First-principles data

compound	system	functional	remark	result
amorphous Al2O3 with 7.2 OH per nm²	reaction [C2H3O2]* + Mo(C6H6)2 → [C2H3O2]Mo(C6H6)* + C6H6 at a full inhibitor layer of acetic acid (bound by AcOH + OH* → C2H3O2* + H2O; 5.4 per nm²), less one molecule per cell,, 1.11 nm² cell	HSE06-D3(BJ)//r2SCAN+rVV10	not checked against measurements; a lower path may exist; a structure isn't fully relaxed; from a constrained structure, not a true saddle; one patch of a glass that a learned potential made; the constraint may raise the top; the reference layer relaxed to a lower form; the slab has a lower form; the true top may be higher	energy of the transition state with respect to the separated reactants 1.83 eV
NH2/NH-terminated amorphous Si3N4 (4.3 NH2/nm², 4.3 NH/nm²)	reaction [CHO2]* + Ru(tmm)(CO)3 → [CHO2]Ru(tmm)(CO)2* + CO (Ru(tmm)(CO)3 = tricarbonyl(trimethylenemethane)ruthenium) at a full inhibitor layer of HCOOH (bound by HCOOH + NH2* → CHO2* + NH3; 4.3 per nm²), less one molecule per cell,, 1.16 nm² cell	r2SCAN+rVV10	not checked against measurements; its edge-sharing tetrahedra may be unusually reactive; one patch of a glass that a learned potential made; the slab has a lower form	energy of the transition state with respect to the separated reactants 1.00 eV; activation barrier relative to the adsorbed state 1.67 eV; energy change of reaction from isolated reactants to adsorbed products 0.50 eV; energy of the separated products relative to the separated reactants 0.73 eV
w-CoO(0001) with a bridging OH density of 5.7 × 10¹⁴ cm⁻² (Co native oxide model)	reaction [C5H7O2]* + Hf(NMe2)4 → NMe2* + [C5H7O2]Hf(NMe2)3* (Hf(NMe2)4 = tetrakis(dimethylamido)hafnium) at a full inhibitor layer of acetylacetone (enol) (bound by Hacac + OH* → C5H7O2* + H2O; 2.8 per nm²), 1.40 nm² cell	HSE06-D3(BJ)//r2SCAN+rVV10	not checked against measurements; a higher saddle may lie on the way; an unconfirmed saddle; other bonds change too	energy of the transition state with respect to the separated reactants 2.68 eV; activation barrier relative to the adsorbed state 3.39 eV
bare Ru(0001) slab	reaction Hf(NO3)4 → HfN4O12* (with its ring open) at a full inhibitor layer of aniline (bound by aniline → C6H6N* + ½ H2; 1.9 per nm²), 1.57 nm² cell	r2SCAN+rVV10	not checked against measurements; from a constrained structure, not a true saddle	energy of the transition state with respect to the separated reactants -3.63 eV; activation barrier relative to the adsorbed state 0.00 eV
clean TiN(100) surface	reaction [C6H13S]* + Ru(tmm)(CO)3 → [C6H13S]Ru(tmm)(CO)2* + CO (Ru(tmm)(CO)3 = tricarbonyl(trimethylenemethane)ruthenium) at a full inhibitor layer of hexanethiol (bound by HexSH → C6H13S* + ½ H2; 5.6 per nm²), less one molecule per cell,, 1.78 nm² cell	rev-vdW-DF2//r2SCAN+rVV10	not checked against measurements; a higher saddle may lie on the way; an unconfirmed saddle; other bonds change too	energy of the transition state with respect to the separated reactants 2.79 eV
bare W(110) slab	reaction [C5H7O2]* + Hf(MeCp)2Me(OMe) → Me* + [C5H7O2]Hf(MeCp)2(OMe)* (Hf(MeCp)2Me(OMe) = methoxo(methyl)bis(methylcyclopentadienyl)hafnium) at a full inhibitor layer of acetylacetone (enol) (bound by Hacac → C5H7O2* + ½ H2; 2.7 per nm²), 1.48 nm² cell	optB88-vdW//r2SCAN+rVV10	not checked against measurements; an unconfirmed saddle	energy of the transition state with respect to the separated reactants 1.90 eV; activation barrier relative to the adsorbed state 2.88 eV
methyl-functionalized amorphous SiO2 (model of SiOCH) with 2.8 Si-CH3/nm² and 1.4 OH/nm²	reaction [C2H3O2]* + Ru(dmbd)(CO)3 → [C2H3O2]Ru(dmbd)(CO)2* + CO (Ru(dmbd)(CO)3 = tricarbonyl(2,3-dimethylbutadiene)ruthenium) at a full inhibitor layer of acetic acid (bound by AcOH + OH* → C2H3O2* + H2O; 0.7 per nm²), 1.45 nm² cell	r2SCAN+rVV10	not checked against measurements; from a constrained structure, not a true saddle; one patch of a glass that a learned potential made; the slab may have a lower form	energy of the transition state with respect to the separated reactants 1.31 eV; activation barrier relative to the adsorbed state 1.90 eV
bare amorphous HfO2 substrate	reaction MoO2Cl2 → MoO2Cl* + Cl* at a full inhibitor layer of butanethiol (bound by BuSH → C4H9S* + H*; 0.8 per nm²), 1.19 nm² cell	HSE06-D3(BJ)//r2SCAN+rVV10	not checked against measurements; an unconfirmed saddle; one patch of a glass that a learned potential made	energy of the transition state with respect to the separated reactants -1.54 eV; activation barrier relative to the adsorbed state 1.10 eV
hydroxylated m-ZrO2(-111), bridging OH coverage 4.5 nm⁻²	reaction [C4H9S]* + Ru(tmm)(CO)3 → [C4H9S]Ru(tmm)(CO)2* + CO (Ru(tmm)(CO)3 = tricarbonyl(trimethylenemethane)ruthenium) at a full inhibitor layer of butanethiol (bound by BuSH + OH* → C4H9S* + H2O; 3.0 per nm²), less one molecule per cell,, 1.33 nm² cell	r2SCAN+rVV10	not checked against measurements; an unconfirmed saddle	energy of the transition state with respect to the separated reactants 0.63 eV; activation barrier relative to the adsorbed state 1.59 eV
bare Cu(111) slab	reaction [C4H9S]* + HfCl4 → Cl* + [C4H9S]HfCl3 at a full inhibitor layer of butanethiol (bound by BuSH → C4H9S* + ½ H2; 6.1 per nm²), less one molecule per cell,, 1.48 nm² cell	rev-vdW-DF2//r2SCAN+rVV10	not checked against measurements; from a constrained structure, not a true saddle; the products lie above the transition state; the top may be a constrained point on the way into the layer	energy of the transition state with respect to the separated reactants 0.61 eV
sp²-bonded amorphous BN	reaction B-N + H2 → B-H + H-N of one molecule with one B-N bond, lowest found in a search over such bonds	PBE0-D3(BJ) on r2SCAN+rVV10 geometries	barely checked against measurements; the glass is a bond-switching model; probably about 0.2 eV too low, to judge by coupled cluster on molecules; the H passes by way of another atom	E_TS (vs. free gas + empty glass) 0.12 eV
a-TiO2 with an OH site density of 4.1 sites/nm²	reaction [C4H10O3P]* + Ru(tmm)(CO)3 → [C4H10O3P]Ru(tmm)(CO)2* + CO (Ru(tmm)(CO)3 = tricarbonyl(trimethylenemethane)ruthenium) at a full inhibitor layer of butylphosphonic acid (bound by BuPO3H2 + OH* → PC4H10O3* + H2O; 3.4 per nm²), less one molecule per cell,, 1.46 nm² cell	r2SCAN+rVV10	not checked against measurements; a lower path may exist; a spectator ligand has slipped on or left its metal; from a constrained structure, not a true saddle; one patch of a glass that a learned potential made; the constraint may raise the top; the reference layer relaxed to a lower form; the true top may be higher	energy of the transition state with respect to the separated reactants 1.42 eV; activation barrier relative to the adsorbed state 1.96 eV